Computed values

CdP<sub>8</sub>Te (Pc, monoclinic) / r2SCAN+rVV10 / calculated direct band gap 0.15 eV
KAsTe3 (P1) / DFT-r2SCAN / calculated direct band gap 1.22 eV
BeCaSiO<sub>4</sub> (I-4, tetragonal) / DFT-HSE06 / calculated direct band gap 7.54 eV
SiO<sub>4</sub> (I4<sub>1</sub>/amd, tetragonal) / DFT-HSE06 / calculated direct band gap 4.69 eV